Sn₃S₄Se₂ [C2/m], sheet, 2 layers by rVV10 -> electron affinity 5.38 eV
tetragonal BaO₂(001) surface, 3.5 Å film by HSE06@PBE -> electron affinity 1.12 eV